First-principles data

| formula | space group | method | result |
|---|---|---|---|
| MgZr4Pd5 | P4/mmm | r2SCAN | states at the Fermi level per eV per atom of its element (Zr 4d) 1.47; states at the Fermi level per eV per atom of its element (Pd 4d) 0.29 |
| orthorhombic InCu10Sr | Pmmm | r2SCAN | states at the Fermi level per eV per atom of its element (Sr 4d) 0.39; states at the Fermi level per eV per atom of its element (Cu 3d) 0.10; states at the Fermi level per eV per atom of its element (In 5s) 0.12; states at the Fermi level per eV per atom of its element (In 5p) 0.79 |
| tetragonal In2Ni9Dy | P4/mbm | r2SCAN | states at the Fermi level per eV per atom of its element (Dy 5d) 0.30; states at the Fermi level per eV per atom of its element (Ni 3d) 0.82; states at the Fermi level per eV per atom of its element (In 5s) 0.060; states at the Fermi level per eV per atom of its element (In 5p) 0.25 |
| MgAg5Ga | P4/mmm | r2SCAN | states at the Fermi level per eV per atom of its element (Ag 4d) 0.047; states at the Fermi level per eV per atom of its element (Ga 4s) 0.11; states at the Fermi level per eV per atom of its element (Ga 4p) 0.57 |
| orthorhombic Ni6MoNb | Pmm2 | r2SCAN | states at the Fermi level per eV per atom of its element (Nb 4d) 0.45; states at the Fermi level per eV per atom of its element (Mo 4d) 1.15; states at the Fermi level per eV per atom of its element (Ni 3d) 0.52 |
| tetragonal GaAu5Mg4 | P4/mmm | r2SCAN | states at the Fermi level per eV per atom of its element (Au 5d) 0.059; states at the Fermi level per eV per atom of its element (Ga 4s) 0.17; states at the Fermi level per eV per atom of its element (Ga 4p) 0.38 |
| orthorhombic CoMn | Imma | r2SCAN | states at the Fermi level per eV per atom of its element (Mn 3d) 0.31; states at the Fermi level per eV per atom of its element (Co 3d) 0.39 |
| tetragonal In2Rh2Ba | I4/mmm | r2SCAN | states at the Fermi level per eV per atom of its element (Ba 5d) 0.28; states at the Fermi level per eV per atom of its element (Rh 4d) 0.17; states at the Fermi level per eV per atom of its element (In 5s) 0.040; states at the Fermi level per eV per atom of its element (In 5p) 0.20 |
| tetragonal FeCuO | P4/nmm | r2SCAN | states at the Fermi level per eV per atom of its element (Cu 3d) 0.026; states at the Fermi level per eV per atom of its element (Fe 3d) 0.21; states at the Fermi level per eV per atom of its element (O 2p) 0.021 |
| TlFe2SnO6 | P1 | r2SCAN+U | states at the Fermi level per eV per atom of its element (Tl 6s) 0.005; states at the Fermi level per eV per atom of its element (Tl 6p) 0.001; states at the Fermi level per eV per atom of its element (Fe 3d) 0.21; states at the Fermi level per eV per atom of its element (Sn 5s) 0.002; states at the Fermi level per eV per atom of its element (Sn 5p) 0.001; states at the Fermi level per eV per atom of its element (O 2p) 0.008 |
| orthorhombic GaNb8 | Fmmm | r2SCAN | states at the Fermi level per eV per atom of its element (Nb 4d) 0.83; states at the Fermi level per eV per atom of its element (Ga 4s) 0.035; states at the Fermi level per eV per atom of its element (Ga 4p) 0.26 |
| tetragonal Cu2AgSiSe4 | I-42m | r2SCAN | states at the Fermi level per eV per atom of its element (Ag 4d) 0.45; states at the Fermi level per eV per atom of its element (Cu 3d) 1.04; states at the Fermi level per eV per atom of its element (Si 3p) 0.056; states at the Fermi level per eV per atom of its element (Se 4p) 1.02 |
| hexagonal PdRhMg4Ge2 | P-6m2 | r2SCAN | states at the Fermi level per eV per atom of its element (Rh 4d) 0.25; states at the Fermi level per eV per atom of its element (Pd 4d) 0.10; states at the Fermi level per eV per atom of its element (Ge 4s) 0.035; states at the Fermi level per eV per atom of its element (Ge 4p) 0.28 |
| orthorhombic manganese diboride | Immm | r2SCAN | states at the Fermi level per eV per atom of its element (Mn 3d) 0.43; states at the Fermi level per eV per atom of its element (B 2p) 0.039 |
| orthorhombic Al4Cu2La | Pnma | r2SCAN | states at the Fermi level per eV per atom of its element (La 5d) 0.57; states at the Fermi level per eV per atom of its element (La 4f) 0.077; states at the Fermi level per eV per atom of its element (Cu 3d) 0.064; states at the Fermi level per eV per atom of its element (Al 3p) 0.21 |
| monoclinic Mo4VTi | C2/m | r2SCAN | states at the Fermi level per eV per atom of its element (Ti 3d) 0.76; states at the Fermi level per eV per atom of its element (V 3d) 0.74; states at the Fermi level per eV per atom of its element (Mo 4d) 0.41 |
| VIr3 | Pmmn | r2SCAN | states at the Fermi level per eV per atom of its element (V 3d) 0.58; states at the Fermi level per eV per atom of its element (Ir 5d) 0.51 |
| tetragonal InPd12Zr3 | P4/mmm | r2SCAN | states at the Fermi level per eV per atom of its element (Zr 4d) 0.22; states at the Fermi level per eV per atom of its element (Pd 4d) 0.042; states at the Fermi level per eV per atom of its element (In 5s) 0.040; states at the Fermi level per eV per atom of its element (In 5p) 0.26 |
| orthorhombic Zn3MgBa3 | Cmcm | r2SCAN | states at the Fermi level per eV per atom of its element (Ba 5d) 1.00; states at the Fermi level per eV per atom of its element (Zn 3d) 0.005 |
| tetragonal PtIr2Hf | P4/mmm | r2SCAN | states at the Fermi level per eV per atom of its element (Hf 5d) 0.13; states at the Fermi level per eV per atom of its element (Ir 5d) 0.52; states at the Fermi level per eV per atom of its element (Pt 5d) 0.23 |
| tetragonal Pd4MnLa2Ge3 | P-4m2 | r2SCAN | states at the Fermi level per eV per atom of its element (La 5d) 0.65; states at the Fermi level per eV per atom of its element (La 4f) 0.071; states at the Fermi level per eV per atom of its element (Mn 3d) 0.26; states at the Fermi level per eV per atom of its element (Pd 4d) 0.24; states at the Fermi level per eV per atom of its element (Ge 4s) 0.030; states at the Fermi level per eV per atom of its element (Ge 4p) 0.44 |
| monoclinic Ga5Ni2Zr4 | P2/m | r2SCAN | states at the Fermi level per eV per atom of its element (Zr 4d) 0.72; states at the Fermi level per eV per atom of its element (Ni 3d) 0.42; states at the Fermi level per eV per atom of its element (Ga 4s) 0.024; states at the Fermi level per eV per atom of its element (Ga 4p) 0.23 |
| orthorhombic Bi2Pt2Mg5 | Cmce | r2SCAN | states at the Fermi level per eV per atom of its element (Pt 5d) 0.13; states at the Fermi level per eV per atom of its element (Bi 6s) 0.013; states at the Fermi level per eV per atom of its element (Bi 6p) 0.54 |
| orthorhombic InSrBa | Pnma | r2SCAN | states at the Fermi level per eV per atom of its element (Ba 5d) 0.93; states at the Fermi level per eV per atom of its element (Sr 4d) 0.82; states at the Fermi level per eV per atom of its element (In 5s) 0.023; states at the Fermi level per eV per atom of its element (In 5p) 1.83 |